HgTa$_2$O$_6$ (mercury tantalum oxide) (space group No. 60) was studied in MPB, on r²SCAN with the gap of HSE06, where its least pitch of two waveguides at 532 nm equals 778 nm.